| crystal | space group | system | theory | remark | result |
|---|---|---|---|---|---|
| Σ9 (221)[1-10] symmetric tilt grain boundary in rock-salt TiN | - | - | r2SCAN + Landauer transport | this method missed its lab check on pure metals' clean boundaries; may not be converged | Sharvin-corrected specific resistance 1.31 fΩ m²; average probability of electron reflection 63.1 %; areal Landauer conductance 0.4808 ×10¹⁵ S/m² |
| 3C-SiC | F-43m | Co on C's site, charge +1, Co relaxed off the site, like an interstitial beside a vacancy | r2SCAN meta-GGA | - | Co displacement from the ideal lattice site 1.25 Å |
| Rh3P2 | P-4m2 | crystal structure from r2SCAN | r2SCAN + Boltzmann transport with a constant mean free path | not checked against measurements; the lattice has imaginary phonons at 295 K in one or more functionals | transverse Lorentz-force magnetoresistance Δρ/ρ (mean over three axes, B × MFP = 100 T nm) 0.58 %; transverse Lorentz-force magnetoresistance Δρ/ρ (mean over three axes, B × MFP = 1000 T nm) 24 %; orbital Δρ∥/ρ0 averaged over three axes at Bℓ = 100 T·nm 0.27 %; orbital Δρ∥/ρ0 averaged over three axes at Bℓ = 1000 T·nm 10 % |
| Cl occupying Ni sites at a symmetric tilt boundary in CsCl-type NiAl (Σ = 5, boundary plane (210), tilt axis [001]) | - | solute concentration per unit boundary area: 2.73 nm⁻² | r2SCAN + Landauer transport | this method missed its lab check on pure metals' clean boundaries; the solute changed the boundary's structure; may not be converged | solute-induced increase in specific grain boundary resistance 0.458 fΩ m²; Sharvin-corrected specific resistance 1.28 fΩ m²; average probability of electron reflection 56.5 %; areal Landauer conductance 0.4428 ×10¹⁵ S/m² |
| HfSi | Pnma | - | RPBE + defect scattering theory | not checked against measurements; this defect holds the excess only below a site fraction of about 1e-08 at 400 °C; only the initial slope, as a whole at.% may add far less; spin-orbit coupling would change it | dilute-limit residual resistivity increase per at.% of excess Si, off-stoichiometry accommodated by vacancies on the Hf sublattice 175 μΩ cm |
| (0001) face of ruthenium with 25% of its hcp hollows filled by oxygen in a 2×2 superstructure | - | reacted ClF3 (split into Cl (on Ru) and 3 × F (on Ru)), adsorbed at a surface density of 0.99 × 10¹⁴ per cm² | r2SCAN on r2SCAN+rVV10 geometries | other products may be lower | work function of the adsorbate-covered surface 6.27 eV |
| the reaction CH2CCHCCH* → CHCCHCCH* + H* on Si-terminated PtSi(011) (axes b < a < c) | - | - | r2SCAN+rVV10//rev-vdW-DF2 | not checked against measurements | reaction energy E_rxn, non-interacting separate adsorbates -0.07 eV |
| Co/Si-terminated (110) face of CoSi2 with one fluorine atom substituted at a top-layer cobalt site | - | F displaced from the lattice site after relaxation | RPBE on rescaled rev-vdW-DF2 geometries | the same calculation in rev-vdW-DF2 missed its lab check on pure metals | E_sub (F from HF(g) − ½ H2(g), Co to FM bulk Co) 0.21 eV; solute segregation energy (zero at the corresponding site 3.8 Å deep, negative where this site is more stable) -2.55 eV |
| gaseous Rh(allyl)(CO)3⁻ | - | doublet, rearranged, anion of: (allyl)tricarbonylrhodium | ωB97X-D3(BJ) | - | shortest Rh–C interatomic distance 1.894 Å |
| AlN | P6_3mc | ordered alloy with tin at a site fraction x = 1/8 on the aluminum sublattice, wurtzite-type, uncharged Al7SnN8 cell in space group P3m1, under pure shear stress along [-12-10] on (10-10), remaining stresses relaxed | GGA-PBEsol | - | shear component of the Cauchy stress at an imposed shear strain of 1.4% 0.72 GPa; shear component of the Cauchy stress at an imposed shear strain of 2.4% 1.67 GPa; shear component of the Cauchy stress at an imposed shear strain of 3.5% 2.65 GPa; shear component of the Cauchy stress at an imposed shear strain of 7% 5.92 GPa; shear component of the Cauchy stress at an imposed shear strain of 10.5% 8.97 GPa; shear component of the Cauchy stress at an imposed shear strain of 14% 11.6 GPa |
| zincite (ZnO) | - | Na_Zn, most stable configuration of each charge state | HSE06 hybrid DFT | not checked against measurements | change in defect formation energy at -1.5% volumetric strain under hydrostatic deformation, charge state -1, Fermi level at the VBM 64 meV; change in defect formation energy at +1.5% volumetric strain under hydrostatic deformation, charge state -1, Fermi level at the VBM -67 meV; formation enthalpy change of the defect in charge state -1 with -2% equibiaxial strain in the (001) plane, Fermi energy at the valence-band edge 75 meV; formation enthalpy change of the defect in charge state -1 with +2% equibiaxial strain in the (001) plane, Fermi energy at the valence-band edge -107 meV; ΔE^f (q = -1, EF = Ev, σ ∥ [100], ε = -1%) -6 meV; ΔE^f (q = -1, EF = Ev, σ ∥ [100], ε = +1%) -30 meV |
| cobalt ad-atom on a single freestanding sheet of 2H-phase WS2 | - | - | r2SCAN+rVV10 | not checked against measurements | binding energy of the free neutral atom to the sheet (positive if bound) 2.15 eV |
| AlTi | P4/mmm | self-supporting film (orientation (001), thickness 3.05 nm), indices of the four-atom cell, 15 atomic layers, both faces Al-terminated, 300 K, current along [1-10] | r2SCAN meta-GGA | not checked against measurements | ballistic electrical conductance per unit width with a rigid -0.2 eV shift of the Fermi level 30.7 G₀/nm; ballistic electrical conductance per unit width with a rigid -0.1 eV shift of the Fermi level 29.3 G₀/nm; ballistic electrical conductance per unit width with a rigid +0.1 eV shift of the Fermi level 25.8 G₀/nm; ballistic electrical conductance per unit width with a rigid +0.2 eV shift of the Fermi level 24.0 G₀/nm |
| the reaction Al(Me-amd)(CH3)* → Al(Me-amd)* + CH3* on Rh(111) | - | Me-amd: N,N'-dimethylacetamidinate | RPBE//rev-vdW-DF2 | no saddle, as the path falls straight to the products; the top lies below the separated reactants or products | energy barrier of the proposed pathway from the adsorbed reactant -0.10 eV |
| the aqueous equilibrium [SbF2(OH)2]⁻ + HF ⇌ [SbF3(OH)]⁻ + H2O | - | - | ωB97M-V/SMD//B3LYP-D4 with 12 explicit outer waters | not checked against measurements, and ωB97M-V/SMD's mean absolute error on binding constants is 1.8 log units | logarithmic equilibrium constant log K at 25 °C 2.6; standard reaction Gibbs energy at 25 °C -14.6 kJ mol⁻¹ |
| interstitial O near the interface of orthorhombic HfO2(100) on amorphous SiO2 | - | 1.3 Å into the amorphous SiO2 from interface 1, bonded to 1 O + 1 Si at charge 0, bonded to 1 Hf + 1 Si at charge -2, Fermi level at the VBM of orthorhombic HfO2, against O2 molecules | r2SCAN meta-GGA | one site in one model; not checked against measurements | E_form(q = 0) 0.87 eV; E_form(q = -1) 2.59 eV; E_form(q = -2) 3.40 eV |